Calculated properties

a regular Al-O bond near the interface of Al2O3 on Si(001) (1.8 Å into the amorphous Al2O3 from interface 1, the upper (001) face of Si against Al2O3, total charge 0, reaction: Al-O + H2O → Al-OH + H-O) was studied in DFT-r2SCAN (remark: one path at one site in one model; an end point may not be fully relaxed; more than one step, with one saddle converged; not checked against measurements), where its TS energy referenced to the separated reactants, neutral site and gas-phase H2O equals 0.36 eV.
Within DD-r2SCAN, interstitial copper (Cu_i) in alpha-alumina in #167 (net spin 1 μB at charge 0 and 0 μB at charge -1, in a metastable form at charge 0) (remark: one charge is never the lowest (negative U); one vibration describes it poorly; such barriers missed their lab check, and real ones can be far lower) is found to have a ΔE_b for e⁻ capture (Marcus), initial charge state 0 of 0.00 eV.
Within a mean-field microkinetic model on RPBE//rev-vdW-DF2 (worse than guessing on published processes), thermal ALD of TiAl on Al-terminated γ-TiAl(110) from Ti(CH3)Cl3, then AlI3, then H2 (doses: 10 Pa for 2 s then 100 Pa for 10 s then 100 Pa for 10 s, with 5 s purges) (remark: this model missed its lab check; growth from the precursor alone may be false; the model has no sink for the precursor's carbon, so any that stays limits growth; saturation is unsure, as dense layers rebuild the surface; no growth of TiAl, with solid TiC favoured; that may be false, as this functional puts deposition too far uphill; the precursor alone deposits more if its residues can form a compound; not yet steady) is found to have a net growth per cycle (GPC) of Ti at 200 °C of -0.030 atoms/nm².
Within HSE06//r2SCAN+rVV10, the removal of one surface atom as SiI4(g) on I-covered Si(111) at 7.8 I atoms/nm², starting from the clean (2×2) reconstruction with adatoms and rest atoms (1.53 nm² cell) (remark: not checked against measurements; a rebuilt layer, which a real surface needn't reach; an upper bound) is found to have a minimum removal energy over the sites sampled, any ligands coming from the surface of 1.81 eV.
In on Ga's site next to a vacancy of Ga in wurtzite GaN in P63mc (net spin 2 μB at charge -1 and 1 μB at charge -2, in a metastable form at charge -2) was studied in DFT-HSE06, where its offset ΔQ of the potential energy curve minima for charge states -1 and -2 equals 1.64 amu^½ Å and its largest single-atom relaxation between charge states -1 and -2 equals 0.10 Å.
Within r2SCAN on HSE06 geometries, the zirconium–niobium complex (ZrHf–NbHf) in monoclinic hafnium oxide in #14 (charge 0, spin 1/2, about C1 symmetry, nucleus: O with 1 Nb at 2.00 Å and 2 Hf at 2.07 to 2.13 Å, 2.0 Å from the atom with the most spin) (remark: in a test radical the isotropic part was over 25% off the all-electron value) is found to have an a_iso(¹⁷O) of 0.48 MHz and an anisotropic ¹⁷O hyperfine coupling constant b (A∥ = a + 2b) of -3.59 MHz.
Within optB88-vdW//rev-vdW-DF2, (CH3)3CNH2* dissociation to (CH3)3CNH* + H* on (CH3)3CN/Mo(110) with 2.9 (CH3)3CN species/nm² (1.75 nm² cell) (remark: the same calculation in rev-vdW-DF2 missed its lab check on clean surfaces' barriers; the clean surface's cell may differ in width) is found to have a difference in gas-referenced transition-state energy between the covered and clean surfaces (covered − clean) of 0.98 eV.
Within TASK, interstitial H near the interface of Si3N4 on Si(111) (4.1 Å into the Si from interface 2, bonded to 2 Si at charge +1, bonded to 1 Si at charge -1) (remark: one site in one model; shallow levels aren't counted; its depth differs with its charge) is found to have a preferred charge state for a Fermi level at the Si valence-band edge of 1 e and a q(E_F = E_C), Si of -1 e.
thermal atomic layer deposition of Rh on Rh(111) using [RhCl(PF3)2]2 and B2H6 (doses: 10 Pa for 2 s then 100 Pa for 10 s, with 5 s purges) was studied in a mean-field microkinetic model on optB88-vdW//rev-vdW-DF2 (worse than guessing on published processes) (remark: this model missed its lab check; saturation is unsure, as dense layers rebuild the surface; near this end, growth counts as unlimited only by its amount, and may be saturated), where its atomic layer deposition window, upper temperature (scanned 50–400 °C) equals 150 °C.
The oxygen–carbon complex (ON–CN) in h-boron nitride in #194 (at the measured lattice, charge +1, spin 1/2, about Cs symmetry, nucleus: B with 2 N at 1.43 to 1.44 Å and 1 C at 1.51 Å, 1.51 Å from the atom with the most spin) was studied in DFT-HSE06 (remark: in a test radical the isotropic part was over 25% off the all-electron value), where its isotropic hyperfine parameter a for ¹¹B equals -19.4 MHz and its axial part b of the boron-11 hyperfine tensor (where A∥ = a + 2b) equals -1.82 MHz.
An O atom (bonded to 2 In and 2 Zn at 2.06 to 2.15 Å) in a-InZnO (In:Zn = 2:1) (defect-free, quenched sample 4) was studied in HSE06 on r2SCAN geometries (remark: such values missed their lab check; a learned potential made the glass), where its ¹⁷O quadrupolar coupling constant C_Q equals -1.52 MHz.
A W atom (in Cl3W; bonded to 3 Cl, and to 4 W of the surface) of the adsorbed product of the step WCl4* → WCl3* + Cl* (earlier: WCl5 dissociates at its bond to Cl) on clean W(110) (coverage 0.88 per nm²) was studied in r2SCAN on r2SCAN+rVV10 geometries (remark: the product may have lower forms), where its Q_Bader of W (ground state) equals 0.69 e, its atoms-in-molecules (AIM) charge on W with the core vacancy present and its charge counted equals 0.28 e and its change in adsorbate Bader electron population from the ground state to the core-hole state (overestimates electron transfer) equals 1.30.
the decomposition of HCOOH* into CHOH* and O* over Ir(111) with MeCp preadsorbed at 1.9 × 10¹⁴ cm⁻² (1.61 nm² cell) was studied in rev-vdW-DF2 (remark: this method missed its lab check on clean surfaces' barriers; any barrier to entering the layer is left out), where its transition-state energy relative to the gas-phase reactant equals 0.12 eV.
[ReO3(OH)(H2O)](aq) + H3PO4 ⇌ [ReO3(H2PO4)(H2O)2](aq) (ligand, in any protonation state: phosphate) was studied in r2SCAN-D4/SMD//B3LYP-D4 with no outer waters (remark: not checked against measurements, and ωB97M-V/SMD's mean absolute error on binding constants is 9.3 log units), where its base-10 logarithm of the equilibrium constant at 25 °C equals -0.1.
Within DD-RSH-CAM, zirconium-site chromium (CrZr) in baddeleyite (zirconia) (remark: this method missed its lab check on levels) is found to have a zero-phonon energy for hole capture at a centre of charge -2 of 4.87 eV, a reorganization energy for hole capture by the q = -2 defect of 2.23 eV, a mean phonon energy ħω for hole capture at q = -2 of 50 meV, a lower limit of the Huang-Rhys parameter for hole capture at q = -2 of 44.7, a classical nonradiative hole-trapping barrier (defect charge -2 before capture) of 0.78 eV and an emission peak energy for radiative hole capture in charge state -2 of 2.64 eV.
A free-standing [100] NW (diameter 2.04 nm) of tetragonal molybdenum disilicide in #139 (78 atoms per repeat, as Mo26Si52, 300 K, current along the wire) was studied in PBEsol on rescaled r2SCAN geometries (remark: not checked against measurements; functionals differ widely on its moments; its moments gain little, and may vanish with more k-points), where its G_ball (ΔE_F = -0.2 eV) equals 13.2 G₀, its G_ball (ΔE_F = -0.1 eV) equals 14.0 G₀, its G_ball (ΔE_F = +0.1 eV) equals 11.3 G₀ and its G_ball (ΔE_F = +0.2 eV) equals 9.64 G₀.